According to DFT-r2SCAN, tetragonal NiIrZn2 (P4/mmm) has a real permittivity ε′ at 633 nm of -3.7 and an ε″(633 nm) of 23.
According to DFT-r2SCAN, hcp Gd (P63/mmc) has a real permittivity ε′ at 633 nm of -3.8 and an ε″(633 nm) of 18.
According to r²SCAN+rVV10, hexagonal BaCu (P63/mmc) has a real permittivity ε′ at 633 nm of -9.8 and an ε″(633 nm) of 9.1.
At the r²SCAN+U level, trigonal CsV2WO8 (P-3m1) shows a real permittivity ε′ at 633 nm of 2.4 and an ε″(633 nm) of 0.98.
According to DFT-r2SCAN, orthorhombic Pd6Zn5As (Immm) has a real permittivity ε′ at 633 nm of -9.4 and an ε″(633 nm) of 9.3.
At the DFT-r2SCAN level, orthorhombic CaScZn4 (Pmmm) shows a real permittivity ε′ at 633 nm of -8.8 and an ε″(633 nm) of 13.
According to DFT-r2SCAN, orthorhombic SrTaO3 (Pnma) has a real permittivity ε′ at 633 nm of -1.8 and an ε″(633 nm) of 0.41.
According to DFT-r2SCAN, orthorhombic ErZn3 (Pnma) has a real permittivity ε′ at 633 nm of -2.9 and an ε″(633 nm) of 20.
At the DFT-r2SCAN level, hexagonal SrRu2Al9 (P6/mmm) shows a real permittivity ε′ at 633 nm of 15 and an ε″(633 nm) of 18.
According to DFT-r2SCAN, CaAuGa5 (P4/mmm) has a real permittivity ε′ at 633 nm of -15 and an ε″(633 nm) of 27.
At the DFT-r2SCAN level, rhombohedral SrIrAl2 (R3m) shows a real permittivity ε′ at 633 nm of -7.7 and an ε″(633 nm) of 11.
At the DFT-r2SCAN level, Lu2Au (Pnma) shows a real permittivity ε′ at 633 nm of 0.07 and an ε″(633 nm) of 20.
At the DFT-r2SCAN level, orthorhombic Mg6Ga5Sn (Immm) shows a real permittivity ε′ at 633 nm of -6.5 and an ε″(633 nm) of 20.
At the DFT-r2SCAN level, tetragonal ScZn2Ge (P4/mmm) shows a real permittivity ε′ at 633 nm of -3.8 and an ε″(633 nm) of 37.
According to DFT-r2SCAN, Ru3Ir (P63/mmc) has a real permittivity ε′ at 633 nm of 9.2 and an ε″(633 nm) of 47.
At the DFT-r2SCAN level, tetragonal NbWAl6 (P4/mmm) shows a real permittivity ε′ at 633 nm of 22 and an ε″(633 nm) of 25.